Compound	Space group	System	Functional	Total net spin on silver atoms [electrons]	Total net spin on aluminum atoms [electrons]	Total net spin on oxygen atoms [electrons]	Total net spin on zinc atoms [electrons]
wurtzite ZnO	P63mc	Ag on Zn's site next to Al on Zn's site, charge +1, spin 1/2, about C1 symmetry	r²SCAN on HSE06 geometries	0.35	0.00	0.59	0.06